Simulation summary

r2SCAN+rVV10 with HSE06 band edges run on magnesium silicide (110)/manganese(II) fluoride (110) junction finished: valence offset (film less substrate) = 2.57 eV, conduction offset (film less substrate) = -1.71 eV
r2SCAN+rVV10 with HSE06 band edges run on zinc rhodium oxide (110)/silicon carbide (110) (F-43m) junction finished: valence offset (film less substrate) = -0.03 eV, conduction offset (film less substrate) = 0.68 eV